Computed values

Formula	Space group	Functional	Plasma frequency [eV]	Rms Fermi velocity [×10⁵ m/s]	Resistivity times mean free path [×10⁻¹⁶ Ω m²]	Lowest plasma frequency [eV]	Highest plasma frequency [eV]	Resistivity times mean free path along best axis [×10⁻¹⁶ Ω m²]
MgIn2	#63	r2SCAN	8.55	13.0	9.28	8.13	8.76	8.92
Hf3Zr4	#176	r2SCAN	3.59	4.04	16.6	3.37	3.99	12.6
CaAu2ZnAl2	#164	r2SCAN	6.27	10.3	13.6	2.99	7.38	10.2
YNiSi	#109	r2SCAN	4.10	4.35	13.2	3.92	4.18	11.9